Calculated properties

Q: What does r2SCAN+rVV10 give for the etch step (*Si)2(*SiCl)Si• + CHF3(g) → (*Si)2(*SiCl)SiF + CHF2(g) (the dangling bond taking F from CHF3) on Si(100)(2×1) with two Cl atoms per dimer (one on each Si) (1.18 nm² cell) (remark: its k-points omit Γ, so the gap may be too wide)?
A: The computed gap of the thin slab with its surface states (before the step) is 1.12 eV, the computed gap of the thin slab with its surface states (at the transition state) is 0.24 eV and the computed gap of the thin slab with its surface states (after the step, with any gaseous product gone) is 1.50 eV.

Task: estimate the harmonic transition-state theory on optB88-vdW//rev-vdW-DF2 result for the reaction Al(CH3)2Cl* + RuCl4* → Al(CH3)2Cl2* + RuCl3* on Al-terminated RuAl(100) (remark: the same calculation in rev-vdW-DF2 missed its lab check on barriers; close to its periodic image, so may depend on the cell's size; further bonds break past the saddle).
Answer: log10 of the forward rate constant in s⁻¹ (200 °C, per site at unit coverages) 4.4, log10 of the forward rate constant in s⁻¹ (300 °C, per site at unit coverages) 5.7 and log10 of the forward rate constant in s⁻¹ (400 °C, per site at unit coverages) 6.6

Task: estimate the ωB97M-V//ωB97X-D3(BJ) result for the reaction BiH2⁺(g) → BiH⁺(g) + H(g) (remark: not checked against measurements).
Answer: dissociation energy at 0 K 2.01 eV

Task: estimate the PBE0-D3(BJ)/SMD//B3LYP-D4 with no outer waters and a literature proton hydration energy result for the aqueous half-reaction [CeCl(H2O)7]³⁺ + e⁻ ⇌ [CeCl(H2O)7]²⁺ (remark: the same calculation in ωB97M-V/SMD missed its lab check; the method's mean absolute error on like measurements is 0.38 V).
Answer: standard reduction potential vs SHE 2.47 V

Q: What does r2SCAN-D4//ωB97X-D3(BJ) give for the gas-phase dissociative ionization e⁻ + SnH3Ph → SnH2Ph + H⁺ + 2 e⁻ (remark: not checked against measurements)?
A: The thermochemical threshold energy at 0 K is 16.65 eV.

Task: estimate the scalar-relativistic r2SCAN result for the chromium–rubidium neutral-atom pair in isolation (lowest electronic state found).
Answer: highest occupied orbital energy (0.6 Å apart) -4.68 eV, highest occupied orbital energy (0.7 Å apart) -4.58 eV, highest occupied orbital energy (0.8 Å apart) -5.15 eV, highest occupied orbital energy (0.9 Å apart) -4.76 eV, highest occupied orbital energy (1 Å apart) -4.32 eV and highest occupied orbital energy (1.1 Å apart) -4.10 eV

Q: What does DFT-r2SCAN give for polar o-HfO2 with 6.25% of the cations replaced by Cr and 1.56% of the O sites left vacant as compensation (stress-free, one quasi-random Hf30Cr2O63 cell)?
A: The mean static permittivity (at fixed strain) is 21.0, the static permittivity along the long axis a (at fixed strain) is 18.7, the static permittivity along b (at fixed strain) is 22.7 and the static permittivity along the polar axis c (at fixed strain) is 21.6.

Q: What does HSE06 ΔSCF on r2SCAN+rVV10 geometries give for an O atom (in OH; bonded to H, and to Si of the surface; donating an H bond to O) of reacted H2O2 (split into OH (on Si) and CH4O (with CH3 from the slab, with no bond to the surface)) on a-SiO2 with CH3 bonded to surface Si at 4.1 groups/nm² (coverage 0.69 per nm²) (remark: its lab check passed, but had no case like this; one small patch, and a learned potential made the glass; other products may be lower)?
A: The core-level O 1s binding energy (from the vacuum level of the adsorbate-free surface, calibrated to one measured line) is 536.95 eV and the core-level O 1s binding-energy shift (relative to the substrate's own line) is -0.33 eV.

Q: What does r2SCAN+rVV10 give for a free-standing (101) film of 6 cation layers cut from rutile (P42/mnm) SnO2 (with 3 HF taken up on each face per 27 Å² cell) (remark: not checked against measurements)?
A: The mean cation Bader charge in cation layer 1 (counted from the surface, mean of both faces) is 2.66 e, the mean cation Bader charge in cation layer 2 (counted from the surface, mean of both faces) is 2.60 e and the mean cation Bader charge in cation layer 3 (counted from the surface, mean of both faces) is 2.60 e.

Task: estimate the a collision-limit estimate on PBE0-D3(BJ) result for the gas-phase reaction S(OMe)2 → S(OMe) + OMe (remark: not checked against measurements).
Answer: log10 of an upper bound on the high-pressure rate constant in s⁻¹ (200 °C) -8.6, log10 of an upper bound on the high-pressure rate constant in s⁻¹ (300 °C) -3.8 and log10 of an upper bound on the high-pressure rate constant in s⁻¹ (400 °C) -0.4

Task: estimate the ωB97M-V//PBE0-D3(BJ) result for the gas-phase reaction SiH3(NiPr2) → SiH4 + iPrN=CMe2 (remark: not checked against measurements).
Answer: reaction enthalpy at 298 K 107.8 kJ/mol, Gibbs energy of reaction at 298 K and 1 bar 61 kJ/mol, Gibbs energy of reaction at 500 K and 1 bar 29 kJ/mol and Gibbs energy of reaction at 700 K and 1 bar -2 kJ/mol

Task: estimate the r2SCAN+rVV10 result for planar-constrained hexagonal h-Al0.83Sc0.17N with 12.5% of the cations replaced by In (stress-free, one quasi-random Al34Sc8In6N48 cell) (remark: not checked against measurements).
Answer: energy relative to the wurtzite phase 193.6 meV per formula unit

Q: What does DFT-r2SCAN give for the asymmetric 46.4° grain boundary (12 -11 5)/(16 -3 -5) (Σ29) in bcc Mo?
A: The radius of the largest interstitial hole, to the nearest nucleus is 2.16 Å.

Task: estimate the a mean-field microkinetic model on optB88-vdW//rev-vdW-DF2 (worse than guessing on published processes) result for thermal-mode ALD Rh on Rh(111) (precursor: Rh(2,4-pentanedionate)(CO)2, co-reactant: H2) (doses: 10 Pa for 2 s then 100 Pa for 10 s, with 5 s purges, acac: acetylacetonate) (remark: this model missed its lab check; the model has no sink for the precursor's carbon, so any that stays limits growth; no sign that the precursor is stable).
Answer: highest temperature of the ALD window (scanned from 50 to 400 °C) 225 °C

Task: estimate the DFT-r2SCAN result for polar orthorhombic (Pca21) Hf0.5Zr0.5O2 with Eu on 6.25% of the cation sites and compensating vacancies on 1.56% of the O sites (stress-free, one quasi-random Hf15Zr15Eu2O63 cell, single domain, axis 1 the long one and 3 along the polarization as counted from fluorite) (remark: not checked against measurements).
Answer: piezoelectric constant d33 -2.0 pm/V, piezoelectric constant d31 -3.1 pm/V, piezoelectric constant d32 -2.6 pm/V, piezoelectric constant d15 -3.5 pm/V, piezoelectric constant d24 7.6 pm/V and piezoelectric constant d33,f of a clamped film (along c) -3.72 pm/V

Q: What does r2SCAN+rVV10 give for polar orthorhombic ZrO2 (space group 29) with a cation-site Sn fraction of 6.25% (stress-free, one quasi-random Zr30Sn2O64 cell, uniform polarization reversal with oxygen crossing the cation planes, through Pbcm)?
A: The volume per cation site (at the transition state) is 33.01 Å³ and the computed band gap (at the transition state) is 4.36 eV.

Q: What does DFT-HSE06 give for interstitial O in amorphous In-Zn oxide (In:Zn = 1:3) (at a site where it rests at charge 0 as a peroxide ion, with O bonded to Zn at 2.07 Å, In at 2.28 Å, In at 2.41 Å, and O bonded to Zn at 2.05 Å, Zn at 2.10 Å, In at 2.22 Å) (remark: a learned potential made the glass; not checked against measurements, and a related check on crystals missed; a single hole may be bound too weakly; one site in one model)?
A: The transition level below conduction band (-1/-2) is 0.79 eV and the transition level above valence band (-1/-2) is 1.19 eV.

Task: estimate the r2SCAN+rVV10 result for MoCl5 adsorbed on a full inhibitor layer of acetylacetone (enol) (bound by Hacac → C5H7O2* + ½ H2; 2.4 per nm²), less one molecule per cell, on Pt(111) (clean surface) (1.67 nm² cell) (remark: not checked against measurements).
Answer: molecular adsorption energy (negative if bound) -3.17 eV

Q: What does PBE0-D3(BJ)//ωB97X-D3(BJ) give for gaseous TiCl3(NC4H8) (name: trichloro(pyrrolidino)titanium) (remark: not checked against measurements)?
A: The vertical ionization energy is 8.92 eV, the vertical electron affinity is 1.49 eV, the adiabatic electron affinity is 2.05 eV and the anion vertical detachment energy is 2.50 eV.

Task: estimate the PBEsol on HSE06 geometries result for interstitial Ti in 4H-SiC [P63mc] (4H polytype, charge +1, spin 3/2, about C3v symmetry, nucleus: Si with 4 C at 1.79 to 1.98 Å and 1 Ti at 2.22 Å, 2.22 Å from the atom with the most spin, mean of 3 alike).
Answer: net spin on the atom (in its Voronoi cell) 0.083 electrons

Task: estimate the LAK on r2SCAN geometries result for a Zn atom (neighbours O at 1.96, 2.02 and 2.03 Å; H at 1.61 Å; nearest metal Zn at 2.65 Å; 1.61 Å from the defect) at an O vacancy holding one H (charge -1; as H on metal; the missing O was bonded to 2 In, 1 Ga and 1 Zn; nearest metals In at 1.3 Å, In at 2.1 Å, Ga at 2.3 Å, Zn at 2.7 Å and Ga at 3.4 Å) in a-InGaZnO4 model prepared by cooling at 3 K/ps (remark: such values missed their lab check; a learned potential made the glass; metals trap two of the electrons, and in HSE06 such forms are almost never as stable as charge +1).
Answer: quadrupole coupling C_Q of ⁶⁷Zn -14.7 MHz and field-gradient asymmetry η 0.24

Q: What does PBEsol on rescaled r2SCAN geometries give for a free-standing 1.51 nm diameter [110] nanowire of Ag [Fm-3m] (30 atoms per repeat)?
A: The density of states at the Fermi level is 0.305 states/(eV atom).

Q: What does RPBE ΔSCF on r2SCAN+rVV10 geometries give for a Hf atom (bonded to 4 Cl, and to 4 W of the surface) of intact adsorbed HfCl4 on bare W(110) (coverage 0.88 per nm²) (remark: its lab check passed, but had no case like this; its calibration, in a metal, may not carry over; less sure for a transition metal in a compound)?
A: The core-level Hf 4f7/2 binding energy (from the Fermi level, calibrated to one measured line) is 15.10 eV.

Task: estimate the harmonic transition-state theory on optB88-vdW//rev-vdW-DF2 result for CH3CH(CH)NC(CH3)NCH(CH)CH3* → CH3CH(C)NC(CH3)NCH(CH)CH3* + H* on Co(0001) (remark: the same calculation in rev-vdW-DF2 missed its lab check on barriers).
Answer: log10 of the forward rate constant in s⁻¹ (200 °C) 8.8, log10 of the forward rate constant in s⁻¹ (300 °C) 9.6, log10 of the forward rate constant in s⁻¹ (400 °C) 10.2 and log10 of the backward rate constant in s⁻¹ (300 °C, per site at unit coverages) 8.3

Q: What does r2SCAN + spin-orbit coupling + Boltzmann transport with a constant mean free path give for LuNi [Pnma, #62] (r2SCAN structure, axes b < c < a) (remark: the same calculation in r2SCAN missed its lab check; so anisotropic that a polycrystal's value can lie far from the mean)?
A: The apparent carrier density from the size of the mean Hall coefficient at 295 K is 27.5 ×10²² cm⁻³ and the Hall mobility at 295 K per nm of mean free path is 0.157 cm²/(V s).

Q: What does DFT-HSE06 give for interstitial H near the interface of nitrided SiO2 on the polar faces of 4H-SiC (4.9 Å into the 4H-SiC from interface 1, the Si face, (0001), of 4H-SiC against nitrided SiO2, bonded to 1 C + 1 Si at charge +1, bonded to 4 Si at charge -1) (remark: one site in one model; this method missed its lab check)?
A: The isotropic H-1 hyperfine coupling of the atom with the most spin (charge state 0) is 1051.6 MHz.

Q: What does B2GP-PLYP-D3(BJ)//ωB97X-D3(BJ) give for the gas-phase dissociative electron attachment e⁻ + MoCl5(OH) → MoCl4(OH) + Cl⁻ (remark: not checked against measurements)?
A: The thermochemical threshold energy at 0 K is -1.93 eV.

Q: What does rev-vdW-DF2 give for the reaction Ni(EtCp)* → Ni* + (EtCp)* on Ni/Si-terminated NiSi(111) (remark: this method missed its lab check; the saddle has no imaginary mode on a rigid slab; DFT didn't follow the whole path)?
A: The activation barrier from the adsorbed reactant is 0.97 eV.

Task: estimate the PBE0-D3(BJ) result for gaseous Si(OH)3.
Answer: dipole moment 1.44 D, HOMO energy -5.88 eV, computed HOMO-LUMO gap 3.86 eV, zero-point energy 110.5 kJ/mol, standard entropy at 298 K 319 J/(mol K) and harmonic wavenumber of the strongest infrared band 797 cm-1

Task: estimate the r2SCAN+rVV10 result for the reaction N-H* + Si(nPr)(OMe)3 → N-Si(nPr)(OMe)2* + MeOH (first ligand exchange) on β-Si3N4(0001) surface with 6.0 NH2/nm² and 6.0 NH/nm² (1.50 nm² cell).
Answer: Bader charge of the reacting N atom at the transition state -1.86 e, Bader charge of the reacting H atom at the transition state 0.54 e, Bader charge of the reacting Si atom at the transition state 3.16 e and Bader charge of the reacting O atom at the transition state -1.24 e

Task: estimate the ωB97M-V/SMD//B3LYP-D4 result for the aqueous cleavage of the P-O bond of PO(OH)2-OPO(OH)2 (a cluster model of phosphosilicate glass) by HF with H3O⁺ (3 further explicit waters, etchant at 1 mol/L, its parts already together, associative path) (remark: this method missed its lab check).
Answer: gas-phase electronic part of the Gibbs energy barrier at 25 °C 79.6 kJ/mol, continuum solvation part of the Gibbs energy barrier at 25 °C 1.5 kJ/mol, zero-point part of the Gibbs energy barrier at 25 °C -6.0 kJ/mol, thermal enthalpy part of the Gibbs energy barrier at 25 °C -1.6 kJ/mol and entropic (-TΔS) part of the Gibbs energy barrier at 25 °C 3.7 kJ/mol

Task: estimate the optB88-vdW//r2SCAN+rVV10 result for the reaction [C2H5S]* + MoO2Cl2 → Cl* + [C2H5S]MoO2Cl at a full inhibitor layer of ethanethiol (bound by EtSH → C2H5S* + ½ H2; 5.0 per nm²) on bare (100) face of TiN (1.78 nm² cell) (remark: not checked against measurements; other bonds change too).
Answer: reaction energy (from the separated reactants to the separated products) 0.08 eV